We ran HSE06 ΔSCF on r2SCAN+rVV10 geometries on an N atom (in a molecule with no bond to the surface; bonded to C and N) of intact adsorbed 1,2,4-triazole on a-SiO₂ (4.1 Si-CH₃/nm²) (coverage 0.69 × 10¹⁴ cm⁻²) (remark: not checked against measurements; one small patch, and a learned potential made the glass) and found that its core-level N 1s binding-energy shift (relative to N bonded to C and N in gaseous triazole) is -1.77 eV.